Crystal  Space group  Case  Theory  Remark  Highest-frequency Γ mode without LO–TO splitting [cm⁻¹]
tetragonal LaCu2Zn2  I4/mmm, #139  (110) biaxial strain, ε = +1%  r²SCAN  without LO-TO splitting  181
trigonal Hg2Mg4S3Se3  P3m1, #156  -  SevenNet-0 (machine-learned potential)  without LO-TO splitting  331